Simulation summary

Calculations on InNi2CoSb (space group No. 187) with optB88-vdW yield a formation enthalpy of 0.08 eV per atom.
With r2SCAN+D3(BJ), we obtain for a F_{i}[0] center in ordered BiSbSe1.5Te1.5 (space group No. 12) (supercell size: 30 atoms) a largest displacement of a host atom of 0.581 Å.